Computed values

MgSiSb2 (P4/mmm) / DFT (PBEsol) / density of states within about 0.2 eV of the Fermi level 0.520 states/eV per atom
Mo3Ga (Pm-3n), on the lattice of V3Ga / WC / density of states within about 0.2 eV of the Fermi level 0.388 states/eV per atom
cubic perovskite lanthanum titanium trioxide / r2SCAN meta-GGA / density of states within about 0.2 eV of the Fermi level 0.410 states/eV per atom
cadmium telluride (Fm-3m, cubic), keeping the MnTe lattice / DFT-LDA / density of states within about 0.2 eV of the Fermi level 0.382 states/eV per atom / mean Fermi velocity 7.543 10⁵ m/s